First-principles data

the fifth intermediate in the aqueous cleavage of the Ti-O bond of Ti(OSiH3)2(OH)-OSiH3 (a cluster model of a silicate of Ti) by H2O2 (keeping its O-O bond), 3 further explicit waters, etchant at 1 mol/L, a path on which the metal first binds the new group; at this point: with the bond whole and a new group other than water on the metal by B3LYP-D4/C-PCM → Ti–O(leaving group) distance 2.151 Å
hydrolytic transition state of the Ti-O bond of cluster Ti(OH)3-OTi(OH)3 (TiO2 model) in water, 6 further explicit waters, in pure water, hydrolysis; at this point: Ti-O breaks by B3LYP-D4/C-PCM → Ti–O(leaving group) distance 2.991 Å, unsigned wavenumber of the imaginary mode 37 cm^-1
the second transition state in the aqueous cleavage of the Ti-O bond of Ti(OSiH3)2(OH)-OSiH3 (a cluster model of a silicate of Ti) by HCl, 3 further explicit waters, etchant at 1 mol/L, its parts already together, a path on which the metal first binds the new group; at this point: Ti-O breaks by B3LYP-D4/C-PCM → Ti–O(leaving group) distance 3.193 Å, unsigned wavenumber of the imaginary mode 57 cm^-1
transition state of the gas-phase ligand exchange Ir(acac)(cod) + TiCl4 → Ir(cod)Cl + Ti(acac)Cl3, singlet path, step 1 of 2; acac: acetylacetonate, cod: 1,5-cyclooctadiene by ωB97X-D3(BJ) → d(Ti–O) for the bond formed by the reaction 1.95 Å, Mayer bond order for the titanium–oxygen bond established in the course of the reaction 0.54